Computed values

Task: estimate the r2SCAN on r2SCAN+rVV10 geometries result for a surface Hf atom (bonded to 4 O and 2 F, and to F of the adsorbate; 1.0 Å below the adsorbate-free surface's top heavy atom) beside intact adsorbed MoF6 on fluorinated m-HfO₂(001) with 7.6 bridging F/nm² (adsorbate coverage of 0.95 per nm²) (remark: one of several forms of this termination; the surface is metastable, as it has a lower form; partly dissociated, with a bond stretched by over 18%; at best metastable, as a reacted form is lower).
Answer: Q_Bader of Hf (ground state) 2.73 e and Bader charge on core-ionised Hf, counting the hole's positive charge 2.90 e